Simulation summary

Al3 As4 Ga3 P2 (Pmm2), point defect Sn_Ga (next to 3 As and 1 P), on 1 of 6 sublattice sites; rSCAN (remark: doubtful: it includes the strain energy of another functional's geometry); substitution energy: 1.85 eV
Cu2ZnSiS4 (Pmn21), Te substituting for S (site 1 of 3), 1 in 16; DFT (PBEsol); computed widest gap near the Fermi level: 1.087 eV; computed gap between filled and empty levels: 1.087 eV [expt.: undoped Cu2ZnSiS4 (wurtz-stannite, Pmn21): band gap = 3.1 eV (indirect, E parallel to c, extrapolated to 0 K)]
Ge2 Ni2 Pd4 Si1 (Amm2); DFT (PBEsol); lowest optical phonon at the zone centre (negative if imaginary): 85.09 cm⁻¹
Br3 Cs1 K2 (Immm), neutral point defect V_Br (site 2 of 2), 30-atom supercell, referenced to the pure elements; DFT (r2SCAN); formation energy: 4.46 eV
(010) Si10 V1 W4 surface (Fmmm), t_film = 7.8 Å; rev-vdW-DF2; work function: 4.58 eV
Mo2 Ni1 W3 (Amm2); DFT (LDA); density of states within about 0.2 eV of the Fermi level: 0.858 states/eV per atom
Cd4S3Te (Cm), P substituting for Te, 1 in 4; DFT (r2SCAN) (remark: doubtful); substitution energy: 1.44 eV
WAl12 (Im-3), Li substituting for Al, 1 in 48; HISS; density of states within about 0.4 eV of the Fermi level: 0.283 states/eV per atom
PdAuSn6Sb2 (C2), (100) surface, 5.8 Å film; DFT (LDA); density of states within about 0.2 eV of the Fermi level: 0.479 states/eV per atom
Nb2 S5 Se1 W1 (Cm); rev-vdW-DF2; density of states within about 0.4 eV of the Fermi level: 0.609 states/eV per atom
Se8 Sn2 Ti1 Zr1 (P3m1), neutral point defect V_Sn (site 2 of 2), 48-atom supercell, referenced to the pure elements; DFT (LDA) (remark: doubtful: it includes the strain energy of another functional's geometry); formation energy: 4.54 eV
Cu2PtC6N8H6 (P-3m1); DFT (LDA); computed widest gap near the Fermi level: 2.461 eV; computed gap between filled and empty levels: 2.461 eV
(101) iron indium selenide surface (I-42m), t_film = 10.3 Å; DFT (PBEsol); density of states within about 0.2 eV of the Fermi level: 0.403 states/eV per atom; spin polarisation near the Fermi level: -99.71 %; largest spin moment on one atom: 3.111 μB
(100) As1 Bi1 Ca2 Cd1 surface (Cmc2_1), t_film = 6.7 Å; DFT (PBEsol); surface energy: 0.76 J/m²
PtB (P-3m1), (11-20) surface, 6.1 Å film; MGGAC; density of states within about 0.2 eV of the Fermi level: 0.252 states/eV per atom
VW2GeSi5 (I4mm), neutral Si-on-Ge antisite, 36-atom cell; HSEsol; density of states within about 0.4 eV of the Fermi level: 0.205 states/eV per atom